Calculated properties

* dissociation of adsorbed RuF4 into adsorbed RuF3 and F on the Al/Ru-terminated RuAl(110) surface: optB88-vdW//rev-vdW-DF2 (remark: this method puts whole depositions too far uphill) reaction energy E_rxn, non-interacting separate adsorbates -0.52 eV
* Sr single atom + V_Se(top) + V_Se(bottom), nearest pair, in free-standing 1T-PtSe2 monolayer: RPBE on r²SCAN+rVV10 geometries (remark: not checked against measurements; leaving the opening costs more) penetration barrier through the sheet from the landing site 1.67 eV
* gas-phase ligand exchange Pt(acac)2 + AlI3 → Pt(acac)I + Al(acac)I2, acac: acetylacetonate: ωB97X-D3(BJ) reaction entropy ΔSr (298 K, 1 bar) 43.5 J/(mol K), zero-point energy correction to the reaction enthalpy -5.6 kJ/mol
* amorphous In-Ga oxide (In:Ga = 1:1), In atom (neighbours O at 2.06, 2.10 and 2.10 Å; H at 1.68 Å; nearest metal Ga at 3.39 Å; 1.68 Å from the defect) at interstitial H (charge -1; as H on metal; nearest metals In at 1.7 Å, Ga at 2.7 Å, In at 2.8 Å, Ga at 2.8 Å and Ga at 3.4 Å): HSE06 ΔSCF on r²SCAN geometries (remark: not checked against measurements; a learned potential made the glass; usually not the lowest form at this charge; without the cell's charged background, about 0.2 eV higher per unit of positive charge) In 3d XPS binding energy shift vs. the mean over In atoms in the defect-free film 0.34 eV
* monoclinic HfO2 (P21/c), vacancy of Hf next to interstitial H, net spin 0 μB at charge +1 and 1 μB at charge 0, in a metastable form at charge +1: HISS (remark: may be a broken-symmetry spin state; the host also self-traps holes; such values missed their lab check) vertical absorption energy for exciting a valence band electron to the defect at charge +1 2.06 eV
* amorphous In-Ga-Zn-O (In:Ga:Zn = 1:4:1), Zn atom (bonded to 4 O; 3.86 Å from the defect) at interstitial H (charge -1; as H on metal; nearest metals In at 1.9 Å, Ga at 1.9 Å, Zn at 2.6 Å, Ga at 2.8 Å and Zn at 3.1 Å): r2SCAN meta-GGA (remark: not checked against measurements; a learned potential made the glass; usually not the lowest form at this charge; includes a lasting rearrangement of the glass; without the cell's charged background, about 0.2 eV higher per unit of positive charge; with the core hole its sign may differ) initial-state Zn 1s core-level shift (CLS) from the mean Zn binding energy in the defect-free film -0.12 eV, initial-state chemical shift of the Zn 1s XPS binding energy from the same atom's defect-free value -0.04 eV
* gaseous AlCl2(OtBu), name: (tert-butoxo)dichloroaluminium: CCSD(T)//ωB97X-D3(BJ) (remark: not checked against measurements) vertical ionization energy 10.72 eV, adiabatic ionisation potential (AIP) 9.82 eV, adiabatic electron affinity Eea 0.91 eV, vertical photodetachment energy of the anion 2.32 eV
* zinc-blende CdTe (F-43m), vacancy of Te next to interstitial H, charge +1, atom: Cd with 3 Te at 2.76 Å, 3.5 Å from the defect: HSE06 ΔSCF on r²SCAN geometries (remark: such values missed their lab check, which had only other elements) Cd 3d core-electron binding energy shift (ΔCEBE) relative to the pristine lattice 0.76 eV